First-principles data

1. silicon segregated at the Rh(111)∥Ti(0001) coincidence interface, A = 1.00 nm² per solute, coincidence lattice of 16:13 surface meshes, azimuthal rotation 13.9°, Ti strained by 1.6% and 1.6%: r2SCAN (remark: not checked against measurements; an idealized interface, with no sites tried inside the Ti; a lower structure may exist; the conductor would break within itself first) solute energy on the Ti cleavage surface minus that on a substitutional site in bulk Rh (negative means segregation) 1.20 eV
2. Nb at the Σ11 (113)[1-10] symmetric tilt grain boundary in fcc Rh, one solute atom per 0.84 nm²: r2SCAN (remark: not checked against measurements) FS segregation energy with the solute in its most stable site on either fracture surface, substitutional site in bulk Rh as zero (negative = bound) -0.07 eV